Calculated properties

DFT (r2SCAN) gives titanium molybdenum nitride (TiMoN2) (P4/mmm, tetragonal) a Fermi-level DOS projected onto Ti 3d orbitals (per eV per Ti atom) of 0.61, a Fermi-level DOS projected onto Mo 4d orbitals (per eV per Mo atom) of 0.96 and a Fermi-level DOS projected onto N 2p orbitals (per eV per N atom) of 0.13.

r²SCAN+rVV10 gives Tl4Bi2S5 (Pnma) a splitting of the top two valence bands of 0.00 eV.

r²SCAN+rVV10 gives delafossite KErSe2 a m_e* of 0.51 mₑ.

DFT (r2SCAN) predicts that copper germanide (Cu13Ge2) (P-1, triclinic) has a 3d orbital population per Cu atom (occupied states) of 9.8, a centre of gravity of the occupied Cu 3d states with respect to the Fermi energy of -3.23 eV, a 4s orbital population per Ge atom (occupied states) of 1.6, a centre of gravity of the occupied Ge 4s states with respect to the Fermi energy of -9.20 eV, a 4p orbital population per Ge atom (occupied states) of 3.4 and a centre of gravity of the occupied Ge 4p states with respect to the Fermi energy of -4.52 eV.

r²SCAN+rVV10 predicts that C15H14N2OS2 (P-1, triclinic) has a 2p orbital population per N atom (occupied states) of 3.4, a normalized first moment of the occupied N 2p projected density of states about the VBM of -6.48 eV, a 3p orbital population per S atom (occupied states) of 4.1 and a normalized first moment of the occupied S 3p projected density of states about the VBM of -2.26 eV.

r²SCAN+rVV10 gives Al2SiTe (I-42d, tetragonal) a 3p orbital population per Al atom (occupied states) of 1.8, a 3p orbital population per Si atom (occupied states) of 3.3, a normalized first moment of the occupied Si 3p projected density of states about the VBM of -2.01 eV, a 5s orbital population per Te atom (occupied states) of 1.6, a normalized first moment of the occupied Te 5s projected density of states about the VBM of -11.83 eV and a 5p orbital population per Te atom (occupied states) of 4.3.

DFT (r2SCAN) predicts that hafnium zirconium carbide (Hf4ZrC4) (I4/m, tetragonal) has a 5d orbital population per Hf atom (occupied states) of 2.8, a 4d orbital population per Zr atom (occupied states) of 2.8, a centre of gravity of the occupied Zr 4d states with respect to the Fermi energy of -2.71 eV, a 2p orbital population per C atom (occupied states) of 3.4 and a centre of gravity of the occupied C 2p states with respect to the Fermi energy of -3.19 eV.

DFT (r2SCAN) predicts that the Ti-Co-Bi compound Ti8Co2Bi (C2/m, monoclinic) has a 6p orbital population per Bi atom (occupied states) of 3.9 and a centre of gravity of the occupied Bi 6p states with respect to the Fermi energy of -3.73 eV.